{"formula": "clean Mo(110) surface", "case": "reaction [C2H5O]* + Hf(NMe2)4 → NMe2* + [C2H5O]Hf(NMe2)3 (Hf(NMe2)4 = tetrakis(dimethylamido)hafnium) at a full inhibitor layer of ethanol (bound by EtOH → C2H5O* + ½ H2; 5.9 per nm²), 1.54 nm² surface unit cell", "xc": "optB88-vdW//r2SCAN+rVV10", "remark": "not checked against measurements", "final-state energy with products adsorbed, relative to reactants at infinite separation [eV]": -0.20}
{"formula": "CH3CH2CH2CH3* → CH3CH2CH2CH2* + H* on Ru(10-11)", "xc": "rev-vdW-DF2", "remark": "not checked against measurements", "surface reaction energy ΔE, each adsorbate in its own cell [eV]": -0.49}